DFT results

Q: What does r2SCAN give for SrIrRhO6 (P-31m) (remark: doubtful: two programs disagree under PBEsol)?
A: The energy relative to the P312 order is 29.91 meV/atom.